{"compound": "Ga5AlPN2As3", "space_group": "No. 6", "method": "HSE03", "remark": "doubtful: it includes the strain energy of another functional's geometry", "energy relative to the composition-weighted average of Ga5AlP3As3 and Ga5AlN3As3 in their Pm forms [meV atom⁻¹]": 68.85}